Calculated properties

formula  space group  case  functional  remark  defect formation energy E^f for a mid-gap Fermi level [eV]
ordered Cd0.5Zn0.5Te  #8  aluminum incorporated on the zinc sublattice, 2a site at x = 0.75, y = 0, z = 0.42, growth conditions giving the lowest defect formation energy  r²SCAN+rVV10 with HSE06 band edges  -  0.08
BiTeO4  #5  missing tellurium atom, growth environment most conducive to this defect, lattice site 4c (0.23, 0.63, 0.64)  r²SCAN with HSE06 band edges  further charges may be stable  5.11
YSc3O6  #11  native oxygen interstitial, under the most favorable growth conditions for the defect  r²SCAN with HSE06 band edges  further charges may be stable  2.74
MgHg3Te4  P-43m  Hg vacancy, in the growth that favours it most  r²SCAN+rVV10 with HSE06 band edges  further charges may be stable  1.30
OsSbSe  P21/c  I on Se's site, in the growth that favours it most  r²SCAN with HSE06 band edges  -  2.49
K2GeSe3  #2  hydrogen interstitial defect, under the most favorable growth conditions for the defect  r²SCAN+rVV10 with HSE06 band edges  -  1.41
BeCdSn2As4  #82  missing arsenic atom, under the most favorable growth conditions for the defect  r²SCAN+rVV10 with HSE06 band edges  further charges may be stable  1.26
wurtzite gallium monophosphide  #186  native gallium interstitial, under the most favorable growth conditions for the defect  r²SCAN with HSE06 band edges  further charges may be stable  2.93
tetraboron carbide  #8  hydrogen incorporated on the carbon sublattice, 2a site at x = 0.57, y = 0, z = 0.92, growth conditions giving the lowest defect formation energy  r²SCAN with HSE06 band edges  -  2.05
Cu2CdSnTe2S2  Fmm2  Te vacancy, in the growth that favours it most  r²SCAN+rVV10 with HSE06 band edges  further charges may be stable  0.66
Cu2HgSiTe3S  #8  fluorine incorporated on the sulfur sublattice, under the most favorable growth conditions for the defect  r²SCAN+rVV10 with HSE06 band edges  further charges may be stable  1.47
ordered CdTe0.5Se0.5  #115  native tellurium interstitial, under the most favorable growth conditions for the defect  r²SCAN+rVV10 with HSE06 band edges  -  1.65
β-carborundum  -  cobalt incorporated on the carbon sublattice, under the most favorable growth conditions for the defect  r²SCAN with HSE06 band edges  further charges may be stable  4.35
ordered AgIn0.5Ga0.5O2  #164  missing silver atom, host decomposition products as atomic reservoirs  r²SCAN with HSE06 band edges  -  1.52
CaMgSi  Pnma  N on Si's site, in the growth that favours it most  r²SCAN with HSE06 band edges  -  1.80
lanthanum orthoantimonate  #14  missing oxygen atom, Wyckoff position 4e (0.09, 0.12, 0.33), at the chemical potential limit most favorable to the defect  r²SCAN with HSE06 band edges  further charges may be stable  1.54
moganite (silicon(IV) oxide)  -  native oxygen interstitial, under the most favorable growth conditions for the defect  r²SCAN with HSE06 band edges  -  3.37
Cd8Te7Se  F-43m  interstitial Te, in the growth that favours it most  r²SCAN+rVV10 with HSE06 band edges  -  1.53
3R-silver aluminium oxide  -  missing aluminum atom, host decomposition products as atomic reservoirs  r²SCAN with HSE06 band edges  further charges may be stable  4.33
LaCuTeS  #14  magnesium incorporated on the lanthanum sublattice, under the most favorable growth conditions for the defect  r²SCAN with HSE06 band edges  -  1.05
low-barium disilicate  -  nitrogen incorporated on the oxygen sublattice, growth environment most conducive to this defect, lattice site 4c (0.34, 0.25, 0.04)  r²SCAN with HSE06 band edges  further charges may be stable  1.81
ScSb3Te6  #166  native scandium interstitial, under the most favorable growth conditions for the defect  r²SCAN+rVV10 with HSE06 band edges  further charges may be stable  1.63
La3ZnGaSe7  #173  nickel incorporated on the zinc sublattice, under the most favorable growth conditions for the defect  r²SCAN+rVV10 with HSE06 band edges  -  -0.39
ordered MgSiAs1.5P0.5  #5  hydrogen interstitial defect, under the most favorable growth conditions for the defect  r²SCAN with HSE06 band edges  -  1.51